[r²SCAN+rVV10] RbFe2S3 in Cmcm: K0 = 24 GPa
[r2SCAN meta-GGA] Cu₂Mn in No. 51: K0 = 126 GPa